Calculated properties

Within r2SCAN, Ti4Mo2C3Sb3 (C2/c, #15) is found to have an electron occupation of the 3d subshell per titanium atom of 2.9, an occupied Ti 3d band center relative to the Fermi level of -2.70 eV, an electron occupation of the 4d subshell per molybdenum atom of 5.2, an occupied Mo 4d band center relative to the Fermi level of -3.37 eV, an electron occupation of the 2p subshell per carbon atom of 3.3 and an occupied C 2p band center relative to the Fermi level of -4.21 eV.
Within r2SCAN+rVV10, LiTlPb2Br6 (R3, #146) is found to have an electron occupation of the 6s subshell per thallium atom of 2.0, a barycentre of the filled part of the Tl 6s band referenced to the valence band edge E_v of -3.52 eV, an electron occupation of the 6p subshell per thallium atom of 0.8, an electron occupation of the 6s subshell per lead atom of 2.0, a barycentre of the filled part of the Pb 6s band referenced to the valence band edge E_v of -6.69 eV and an electron occupation of the 6p subshell per lead atom of 1.4.
K3InF6 (P21/c) was studied in r2SCAN, where its d_NN(In–F) equals 2.08 Å and its d_NN(K–F) equals 2.55 Å.
Within r2SCAN+U shifted to the HSE06 gap, Ac3WO7 (Cmcm) is found to have a refractive index along the a axis at 589 nm of 2.21, an index of refraction along b at a wavelength of 589 nm of 2.23 and a n (E ∥ c, λ = 589 nm) of 2.19.
PdPt5Se12 (C2/m, #12) was studied in r2SCAN+rVV10 (remark: metallic, and in good metals electrons carry most of the heat), where its bulk/shear modulus ratio equals 1.80, its longitudinal speed of sound equals 3.07 km s⁻¹, its transverse acoustic velocity equals 1.74 km s⁻¹, its mean sound velocity v_m equals 1.93 km s⁻¹, its T_D equals 205 K and its theoretical minimum κ_L equals 0.47 W/(m K).
Within r2SCAN+SOC, InCr(BO3)2 (R-3) is found to have a MCA constant of -0.060 MJ/m³, a MCA energy of -0.036 meV per magnetic atom and a spin contribution to the magnetization of 0.37 T.
Within r2SCAN, Na3Cd2RhO6 (C2/m, #12) is found to have a cell volume per atom of 12 A^3/atom.
Within r2SCAN+rVV10, C12H4N2S2 (P-1, #2) is found to have an average C Bader charge of 0.10 e, an average H Bader charge of 0.12 e, an average N Bader charge of -1.25 e and an average S Bader charge of 0.41 e.
K3Er2BiTe6 (C2/m, #12) was studied in r2SCAN+rVV10, where its formation energy equals -1.3 eV atom⁻¹.
Y6CuAl5 (Cmmm, #65) was studied in r2SCAN, where its average QTAIM atomic volume of Y equals 17.6 Å³, its average QTAIM atomic volume of Cu equals 24.2 Å³ and its average QTAIM atomic volume of Al equals 29.6 Å³.
Within r2SCAN, Mg2CuZn (Cmcm) is found to have a real part of the dielectric function at 633 nm of -30 and an imaginary part of the dielectric function at 633 nm of 19.
FrGaSe2 (C2/c, #15) was studied in r2SCAN+rVV10, where its hole eff. mass (21° from [101]) equals 1.4 mₑ, its hole eff. mass (8° from [10−1]) equals 1.6 mₑ and its hole effective mass along b equals 17 mₑ.
CsKCd2Sb2 (P-3m1, #164) was studied in HSE06, where its theoretical lowest direct bandgap equals 0.80 eV, its theoretical E_gap with SO coupling equals 0.57 eV and its theoretical minimum vertical band gap in the presence of SOC equals 0.57 eV.
Within r2SCAN+U, Tl3VF6 (R-3m, #166) is found to have an energy separation between the spin-up and spin-down valence band maxima of 2.02 eV and an absolute difference between majority- and minority-spin CBM energies of 0.77 eV.
Within r2SCAN, Ca2Ir3PtSn4 (P-4m2, #115) is found to have a theoretical E_gap of 0.0 eV.
FePO4·2H2O (P21/c, #14) was studied in r2SCAN+U, where its bulk/shear modulus ratio equals 1.85, its longitudinal speed of sound equals 6.49 km s⁻¹, its transverse acoustic velocity equals 3.64 km s⁻¹, its mean sound velocity v_m equals 4.05 km s⁻¹, its T_D equals 570 K and its theoretical minimum κ_L equals 1.7 W/(m K).